Computed values

compound  symmetry  case  method  result
AgCaF3  #161  neutral Ag antisite on the Ca site (AgCa), 30-atom cell  DD-RSH-CAM  calculated E_LUMO − E_HOMO 6.083 eV; total magnetic moment per cell 1 μ_B; max. atomic spin moment m_s 0.770 μ_B
LaBrI2  -  sheet  SCAN+rVV10  E_vac − E_VBM 6.56 eV